crystal  symmetry  functional  states at the Fermi level per eV per atom of its element (V 3d)  states at the Fermi level per eV per atom of its element (Mn 3d)
V9Mn2  C2/m  r2SCAN  0.99  0.51